Compound & Space group & Case & Theory & Result \\
\hline
Ge8 S2 Se5 Te1 & Pm & - & rev-vdW-DF2 & volume 23.5 Å^3/atom \\
O4 Te1 Zn1 & F-43m & - & MS2 & electron band mass 0.28 mₑ \\
Bi2 Cd1 Zr1 & R-3m & - & LDA & electronic DOS in a window of about ±0.2 eV centered on the Fermi energy 0.475 states/eV per atom; avg. Fermi velocity v$_F$ 6.261 10⁵ m/s \\
AlNbO4 & Cmmm & +2.4% biaxial strain in the (010) plane & GGA-PBE & a-axis length 6.586 angstrom; unit-cell edge length b 6.483 angstrom; lattice constant c 3.067 angstrom; D$_{calc}$ 4.663 g cm⁻³; mean nearest-neighbour (NN) spacing 1.973 angstrom; shortest O–neighbor distance in the first coordination shell 1.944 angstrom \\
Cd1 O2 Sn1 & Imma & - & SevenNet-0+D3(BJ) (machine-learned potential) & volume 15.9 Å^3/atom \\
Co1 Fe1 Mn2 Ti2 V2 & P4mm & uniaxially strained by +2% along [001] & SevenNet-0 (machine-learned potential) & volume 12.4 Å^3/atom \\
Bi2 S3 & R-3m & +1.5% (0001) biaxial strain & r2SCAN+D3(BJ) & strain energy per atom 3.556 meV per atom; mean in-plane stress (negative in compression) 1.487 GPa \\
SiC & Imm2 & - & GGA-PBE & longest C–X distance (X = first-shell neighbor) 1.639 angstrom \\
natrite (Na$_2$CO$_3$) & - & +1.2% (001) biaxial strain & PBE0@PBE & calculated E$_g$ (direct) 6.458 eV \\
B4 Ge1 Li1 & Pmmm & - & GGA-PBE & volume 9.6 Å^3/atom \\
Ge2 N4 Si1 & P2$_1$/m & +1.5% (001) biaxial strain & GGA-PBEsol & volume 11.9 Å^3/atom \\
Cd1 S2 Te1 Zn2 & Imm2 & - & GGA-PBE & calculated energy band gap 0.50 eV \\